reaction Al(N(CH3)2)2* + TiCpCl3* → Al(N(CH3)2)2Cl* + TiCpCl2* on Al-terminated γ-TiAl(110) by rev-vdW-DF2 (remark: close to its periodic image, so may depend on the cell's size) → Ti-Cl bond length in the transition state (breaking bond) 3.17 Å, d(Al–Cl) at the transition state for the incipient bond 4.38 Å, imaginary frequency of the transition state (magnitude, rigid slab) 58 1/cm, net Bader charge of the adsorbate at the transition state -2.22 e, E_ZPE(TS) − E_ZPE(IS) 0.00 eV
free-standing graphene sheet with a six-atom vacancy (one ring), O substituted at its 6 edge sites and one CH4 molecule on top by HSE06-D3(BJ) on r2SCAN+rVV10 geometries (remark: r2SCAN+rVV10 missed its lab check on the few such cases measured; partly strain, at r2SCAN+rVV10's lattice constant) → permeation transition-state energy relative to the gas phase 0.75 eV, diffusion barrier through the sheet, starting from the physisorption site 0.90 eV
clean ruthenium (0001) surface, full inhibitor layer of benzoic acid (bound by PhCOOH → C7H5O2* + ½ H2), surface cell area 1.57 nm², 1.9 molecules nm⁻² by r2SCAN+rVV10 → mean d(O-Ru) of the bonds to the surface 2.11 Å, mean d(C-Ru) of the bonds to the surface 2.33 Å, Bader charge of the largest adsorbed moiety of a molecule, averaged over the molecules -1.21 e, supercell dipole moment change from the uninhibited surface, positive when the positive end points to the vacuum 0.82 e Å
gaseous AlF3(thf)⁺, doublet, in loosely held pieces, cation of: trifluoro(tetrahydrofuran)aluminium by ωB97X-D3(BJ) → zero-point vibrational energy 3.353 eV